At the DFT (PBEsol) level, Ag2TlInS4 (I-4) shows a formation energy per atom of -0.29 eV atom⁻¹.
According to hybrid DFT (HSE06), HfScAl (P63/mmc) has a formation energy per atom of -0.25 eV atom⁻¹.
According to LAK, Al5Pd3Ru3Ge (Cmm2, orthorhombic) (remark: doubtful: it includes the strain energy of another functional's geometry) has a formation energy per atom of -0.73 eV atom⁻¹.
At the r2SCAN+D3(BJ) level, SnK2I6 (P21/c, monoclinic) (remark: doubtful: it includes the strain energy of another functional's geometry) shows a formation energy per atom of -1.24 eV atom⁻¹.
According to hybrid DFT (HSE06), PtPbO4 (I41md, tetragonal) has a formation energy per atom of -0.64 eV atom⁻¹.
According to PET-OMat-S (machine-learned potential), Al3In4NAs6 (R3m, rhombohedral) has a formation energy per atom of -0.21 eV atom⁻¹.
At the DFT (r2SCAN) level, LuY3S4Te2 (P-1, triclinic) (P-1 order with 43% unlike pairs) shows a formation energy per atom of -2.16 eV atom⁻¹.
According to TM, Mn7Si (Fm-3m, cubic) (remark: doubtful: it includes the strain energy of another functional's geometry) has a formation energy per atom of 0.09 eV atom⁻¹.
According to hybrid DFT (HSE06), Sc5Sb4S (I4/m, tetragonal) has a formation energy per atom of -1.29 eV atom⁻¹.
At the WC level, Ni3ZnS4 (P-43m, cubic) shows a formation energy per atom of -0.30 eV atom⁻¹.
At the DFT (PBEsol) level, HfPtNi4 (F-43m) shows a formation energy per atom of -0.54 eV atom⁻¹.
According to MACE-MPA-0 (machine-learned potential), MgBi2O4 (C2/m) has a formation energy per atom of -1.65 eV atom⁻¹.
At the DFT (r2SCAN) level, CsICl6 (R-3, rhombohedral) shows a formation energy per atom of -0.81 eV atom⁻¹.
According to DFT (r2SCAN), Mo2Re4NbTa (P-4m2, tetragonal) has a formation energy per atom of -0.10 eV atom⁻¹.
According to RPA@r2SCAN, AgMo (Pmma, orthorhombic) has a formation energy per atom of 0.51 eV atom⁻¹.
According to PET-OMAD-S (machine-learned potential), Al3PAs2 (P-3m1, trigonal) has a formation energy per atom of -0.28 eV atom⁻¹.
At the rVV10 level, C10H8BrNO2S (P-1, triclinic) shows a formation energy per atom of -0.13 eV atom⁻¹.
According to DFT (r2SCAN), SrGe3Te4 (Pm) has a formation energy per atom of -0.49 eV atom⁻¹.
According to DFT (r2SCAN), Pt2Fe5Mn (Pmmm, orthorhombic) has a formation energy per atom of -0.21 eV atom⁻¹.
According to DFT (PBEsol), TaCuAgLiTe4 (P222, orthorhombic) has a formation energy per atom of -0.33 eV atom⁻¹.
According to DFT-LDA, InTlNa2Cl4 (Imma, orthorhombic) (remark: doubtful: it includes the strain energy of another functional's geometry) has a formation energy per atom of -1.50 eV atom⁻¹.
According to hybrid DFT (HSE06), B4BiAsSb2 (Amm2, orthorhombic) (remark: doubtful: it includes the strain energy of another functional's geometry) has a formation energy per atom of 0.39 eV atom⁻¹.
According to DFT (PBEsol), NiPt9Mg2 (P4/mmm, tetragonal) has a formation energy per atom of -0.41 eV atom⁻¹.
According to DFT (r2SCAN), MgHgBe2Te4 (R3m) has a formation energy per atom of -0.46 eV atom⁻¹.
At the MACE-MPA-0 (machine-learned potential) level, SnPb3SSe3 (Cm, monoclinic) shows a formation energy per atom of -0.53 eV atom⁻¹.
According to MACE-MPA-0 (machine-learned potential), TlCu3S6 (Cmmm, orthorhombic) has a formation energy per atom of 0.02 eV atom⁻¹.
At the MACE-MPA-0 (machine-learned potential) level, RbFeCl3 (Pm-3m) shows a formation energy per atom of -1.31 eV atom⁻¹.
At the r2SCAN+rVV10 level, Ca4AgPd3Zn2 (C2) shows a formation energy per atom of -0.57 eV atom⁻¹.
At the DFT-LDA level, SrCdGeSe4 (Ama2) (remark: doubtful: it includes the strain energy of another functional's geometry) shows a formation energy per atom of -0.86 eV atom⁻¹.
At the rev-vdW-DF2 level, MgAs4Se8 (C2/m) (remark: doubtful: the cells may differ in a second way, such as a distortion that only some of them made, so their differences needn't come from the stated change) shows a formation energy per atom of -0.14 eV atom⁻¹.
When Co2P (Pnma) is measured, the formation enthalpy is -0.65 eV/atom (298 K). At the hybrid DFT (HSE06) level, Co2P (Fm-3m, cubic) shows a formation energy per atom of -0.25 eV atom⁻¹.
According to r2SCAN+D4, C6H8P2O4S (P21/m) has a formation energy per atom of -0.33 eV atom⁻¹.